- rhombohedral Hf-Sc-Zn-Al compound HfSc3Zn2Al6 [R3m]: MS0 (remark: doubtful: it includes the strain energy of another functional's geometry) formation energy per atom -0.47 eV atom⁻¹
- orthorhombic RbAu2PSe4 [I222], (0 0 1) surface plane, 13.1 Å slab: PBEsol+D3(BJ) ionization potential 5.18 eV
- tetragonal ordered YSc2.5In0.5N4 [P4/mmm], neutral Y vacancy defect (VY) (site 2 of 2), 32-atom supercell, elemental reference states: PET-OMAD-S (machine-learned potential) defect formation enthalpy ΔH_f 9.16 eV
- monoclinic Pd-Cu-Sn compound Pd4CuSn [C2/m], (1 0 0) surface plane, 9.0 Å slab: DFT-r2SCAN (remark: doubtful) DOS within ~0.2 eV of E_F 0.364 states/eV per atom
- MoGeSi [P4/nmm], (100) surface, 6.8 Å film: DFT-HSE06 (remark: doubtful: it includes the strain energy of another functional's geometry) surface energy σ 2.24 J/m²
- monoclinic Ca-Bi compound Ca2Bi3 [C2/m]: DFT-r2SCAN DOS within ~0.2 eV of E_F 0.440 states/eV per atom
- Pt-Pd-Zn compound Pt4Pd5Zn4, (110)-cut slab, ~14 Å thick, indexed on the ordered crystal's axes, outermost Pt replaced by Au: DFT-HSE06 calculated VBM–CBM gap 0.00 eV
- trigonal barium ruthenium platinum oxide (BaRuPtO6) [P312], (11-20) surface plane, 7.9 Å slab: r2SCAN+rVV10 (remark: doubtful: it includes the strain energy of another functional's geometry) surface energy σ 1.05 J/m²
- tetragonal Th2NBiO [I-4m2]: OFR2 calculated VBM–CBM gap 0.55 eV
- orthorhombic Ag-Cu-Al compound Ag2Cu3Al8 [Cmmm], (1 1 0) surface plane, 6.8 Å slab: r2SCAN+SOC electron work function 4.47 eV
- chalcopyrite BeGeN2: DFT-r2SCAN conduction-band effective mass 0.37 m_0
- ScCo6Ge6 [P6/mmm], (10-11) surface, 3.8 Å film: DFT-HSE06 electron work function 4.58 eV
- monoclinic ordered Sc0.375In0.375Ga0.25N [Cm], neutral Ga antisite on the In site (GaIn) (site 3 of 3), 48-atom supercell, elemental reference states: DFT-PBEsol defect formation enthalpy ΔH_f -0.72 eV
- Ir3PtGe4 [Pm], neutral Pt vacancy, 32-atom cell: DFT-r2SCAN DOS within ~0.4 eV of E_F 0.343 states/eV per atom
- monoclinic yttrium gold germanide (Y3Au2Ge4) [C2/m], (0 1 0) surface plane, 8.7 Å slab: DFT-r2SCAN electron work function 3.72 eV
- monoclinic lithium gold sulfide (LiAuS2) [C2/m], (1 0 0) surface plane, 16.8 Å slab: DFT-r2SCAN ionization potential 6.19 eV
- tetragonal MgTl2SiTe4 [I-42m], (1 0 0) surface plane, 12.5 Å slab: DFT-r2SCAN surface energy σ 0.18 J/m²
- Co4Al2SiGe3 [Cm]: DFT-PBEsol formation energy per atom -0.42 eV atom⁻¹
- MgZr2Ti [P4/mmm]: DFT-r2SCAN DOS within ~0.2 eV of E_F 0.855 states/eV per atom
- monoclinic lutetium scandium tantalum oxide (LuScTa2O8) [P2], neutral O vacancy defect (VO) (next to 1 Lu, 1 Sc and 1 Ta), 24-atom supercell, elemental reference states: MACE-MPA-0+D3(BJ) (machine-learned potential) defect formation enthalpy ΔH_f 6.87 eV
- Ru3CuNiAl5 [Pm]: DFT-PBEsol (remark: doubtful) alloy formation enthalpy from the P2/m parent compounds Ru3Ni2Al5 and Ru3Cu2Al5 -3.244 meV/atom
- Ta2Nb4CN5 [C2/m], (100) surface, 5.6 Å film: PET-OMAD-S (machine-learned potential) surface energy σ 2.29 J/m²
- cubic Sc-Ni-Cu compound ScNi4Cu [F-43m]: TM DOS within ~0.4 eV of E_F 0.958 states/eV per atom
- orthorhombic Mg-Zr-Co compound MgZrCo [Cmcm]: DFT-PBEsol volume 18.0 Å^3/atom
- hexagonal scandium tin silicide (Sc6Sn2Si) [P-62m]: r2SCAN+SOC (remark: doubtful: it includes the strain energy of another functional's geometry) formation energy per atom -0.67 eV atom⁻¹
- tetragonal copper chromium selenide (CuCr5Se8) [I-4m2], neutral Se vacancy defect (VSe) (next to 3 Cr and 1 Cu), 28-atom supercell, elemental reference states: DFT-HSE06 (remark: doubtful: it includes the strain energy of another functional's geometry) defect formation enthalpy ΔH_f 1.74 eV
- MoP [P3m1], Cd substituting for Mo, 1 in 18: DFT-PBEsol DOS within ~0.4 eV of E_F 0.383 states/eV per atom
- beta-zinc molybdenum oxide, Sn at the Mo position (SnMo), 1 out of 4: TM net spin magnetisation per cell 2 μ_B, highest spin magnetic moment among all atomic sites 0.615 μ_B
- rhombohedral VSe2H [R3m], freestanding sheet, 5 layers thick: DFT (LDA) (remark: doubtful) ionization potential 5.45 eV
- trigonal TiPt4S3Se7 [P3m1], P at the S position (PS) (site 1 of 3), 1 out of 9: r2SCAN+D3(BJ) ΔE_sub 0.50 eV
- β-InSe [P63/mmc], C substituting for In, 1 in 16: HSE06+D3(BJ) (remark: doubtful) net spin magnetisation per cell 0.500 μ_B, highest spin magnetic moment among all atomic sites 0.064 μ_B
- monoclinic ordered Mg0.4Cd0.2Zn0.4O [C2], neutral Zn vacancy defect (VZn), 30-atom supercell, elemental reference states: MACE-MPA-0+D3(BJ) (machine-learned potential) defect formation enthalpy ΔH_f 4.94 eV